Simulation summary

Compound, Case, Functional, Remark, Interatomic potential at 0.3 Å [eV], Interatomic potential at 0.35 Å [eV], Interatomic potential at 0.4 Å [eV], Interatomic potential at 0.45 Å [eV], Interatomic potential at 0.5 Å [eV], Interatomic potential at 0.6 Å [eV]
free pair of neutral copper and palladium atoms, "lowest state found, referenced to the free atoms", scalar-relativistic LDA, not checked against measurements, 8397.2, 5637.1, 3905.0, 2804.9, 2043.3, 1061.7